| compound | system | theory | remark | oxygen-17 quadrupolar coupling C_Q [MHz] | EFG tensor asymmetry |
|---|---|---|---|---|---|
| underdense amorphous InGaZnO4 of density 4.75 g/cm³ | O atom (bonded to 1 In and 2 Ga; to 1 In, 2 Ga and 1 Zn without the defect; 2.70 Å from the defect) at interstitial H (charge +1; as a hydroxyl; nearest metals Ga at 2.3 Å, Ga at 2.6 Å, In at 2.7 Å, Ga at 2.9 Å and Ga at 3.1 Å) | DFT-r2SCAN | such values missed their lab check; a learned potential made the glass; includes a lasting rearrangement of the glass | 4.68 | 0.61 |
| amorphous In-Ga-Zn oxide (In:Ga:Zn = 2:2:1) | O atom (bonded to 3 In and 1 Ga; 2.96 Å from the defect) at interstitial H (charge -1; as H on metal; nearest metals Ga at 1.6 Å, Ga at 2.4 Å, Zn at 2.5 Å, Zn at 3.0 Å and In at 3.5 Å) | DFT-r2SCAN | such values missed their lab check; a learned potential made the glass; usually not the lowest form at this charge; includes a lasting rearrangement of the glass | 2.21 | 0.23 |